Computed values

Nb4SeS (space group Imma) | rVV10 | DOS within ~0.4 eV of E_F 0.653 states/eV per atom | Hill-averaged shear modulus G_H 43.48 GPa | Young's modulus (Voigt–Reuss–Hill average) 109.8 GPa | mixing energy relative to Nb2Se and Nb2S in the P4/nmm structure 3.198 meV atom⁻¹ | Poisson's ratio ν_H in the Hill approximation 0.263
Ca2IrB (space group R3m) | PBEsol | DOS within ~0.4 eV of E_F 0.605 states/eV per atom
tetragonal Cu3AsTe4 (space group I-42m) | PBEsol | DOS within ~0.4 eV of E_F 0.422 states/eV per atom
rhombohedral LaCuO3, P dopant on a Cu site (P_Cu), 1 in 8 | PBEsol | DOS within ~0.4 eV of E_F 0.286 states/eV per atom
monoclinic Mg2Pd5Ag5 (space group C2/m) | r²SCAN | DOS within ~0.4 eV of E_F 0.315 states/eV per atom
monoclinic PtPdNi2Si3Ge (space group Pm) | LDA | DOS within ~0.4 eV of E_F 0.311 states/eV per atom
hexagonal Y3PtAl3Ge2 (space group P-62m), neutral Al on the Ge site (Al_Ge), 27-atom cell | r²SCAN | DOS within ~0.4 eV of E_F 0.358 states/eV per atom
tetragonal LaYAgZn (space group P4mm), Zr dopant on an Y site (Zr_Y), 1 in 8 | LDA | DOS within ~0.4 eV of E_F 0.941 states/eV per atom
tetragonal Co4Ni6CuRu (space group I4/mmm) | r²SCAN | DOS within ~0.4 eV of E_F 0.824 states/eV per atom | spin polarization P close to the Fermi level -64.00 % | largest single-site spin moment (m_max) 1.935 Bohr magnetons
trigonal ZrCuSn (space group P31m), neutral Cu on the Sn site (Cu_Sn) (3-fold site), 27-atom cell | HSE03 | DOS within ~0.4 eV of E_F 0.398 states/eV per atom
trigonal Pt2BiTe3 (space group P-3m1) | AM05 | DOS within ~0.4 eV of E_F 0.445 states/eV per atom
CaTi2O4 (space group Cmcm), Ba substituting for Ca, 25% Ba | PBEsol | DOS within ~0.4 eV of E_F 0.418 states/eV per atom